reaction Ru(tmm)(CO)3* → Ru(CO)3* + tmm* on Ru(0001) precovered with 3.1 tmm per nm², 1.59 nm² cell, tmm: trimethylenemethane
functional: optB88-vdW//rev-vdW-DF2
remark: the same calculation in rev-vdW-DF2 missed its lab check on clean surfaces' barriers; only an estimate, as no saddle converged
activation barrier from the adsorbed reactant: 2.77 eV
energy of the transition state relative to the gas-phase reactant: 2.11 eV